Computed values

- monoclinic BiAs3SeTe5 (Cm): PBE+D3(BJ) volume 28.0 Å3/atom